Calculated properties

* reaction Zn(hfac)* → Zn* + hfac* on Ru(0001), hfac: hexafluoroacetylacetonate: optB88-vdW//rev-vdW-DF2 (remark: this method puts whole depositions too far uphill) reaction energy (each species adsorbed separately) -0.09 eV
* cyclo[C(CHCH)CCHCHCHCH]* + O* → cyclo[C(CHCH)CCCHCHCH]* + OH* on Mo(321): RPBE//rev-vdW-DF2 (remark: not checked against measurements) reaction energy (each species adsorbed separately) -0.39 eV